## (11-20) WC-type niobium mononitride surface, 8.9 Å thin film
DFT (LDA) results
remark: doubtful: it includes the strain energy of another functional's geometry
surface energy per unit area: 3.34 J/m^2

## ZrCuSi2 (zirconium copper silicide) (space group P4/nmm), (100) slab, 5.5 Å thin film
WC results
remark: doubtful: it includes the strain energy of another functional's geometry
surface energy per unit area: 2.24 J/m^2

## Y2ScInN4 (space group I-4m2), (100) surface, 9.6 Å film
DFT (r2SCAN) results
surface energy per unit area: 1.03 J/m^2

## (110) beta-mercuric sulfide surface (space group F-43m), 12.5 Å thin film
DFT-PBEsol results
surface energy per unit area: 0.23 J/m^2